First-principles data

Li8Ba2Bi3Sb (Pm) / PET-OMAD-S+D3(BJ) (machine-learned potential) / mean atomic volume: 23.2 Å^3/atom
Au9CuAg2 (Cmmm) / DFT-HSE06 / mean atomic volume: 17.1 Å^3/atom